Simulation summary

BeHg4Se5 (I-4), -2% biaxial strain in the (001) plane by PET-OMAD-S (machine-learned potential) -> frequency of the lowest Γ-point optical mode (negative values denote imaginary frequencies) 24.66 cm⁻¹
cubic Laves phase Cr₂Ta, (111) biaxial strain, ε = +0.75% by PET-OMat-S (machine-learned potential) -> frequency of the lowest Γ-point optical mode (negative values denote imaginary frequencies) 148.4 cm⁻¹
Mo₄TaNb (Cmm2, #35) by PBEsol -> frequency of the lowest Γ-point optical mode (negative values denote imaginary frequencies) 65.84 cm⁻¹, electron-phonon coupling constant λ 0.291, electronic mean free path at T = 300 K 15.14 nm
Al₂GaB₂N₅ (Imm2, #44), P = 2 GPa by PBEsol -> frequency of the lowest Γ-point optical mode (negative values denote imaginary frequencies) 180.1 cm⁻¹, κl,avg (300 K) 58.70 W m-1 K-1, average κL at 300 K (isotopically pure) 61.26 W m-1 K-1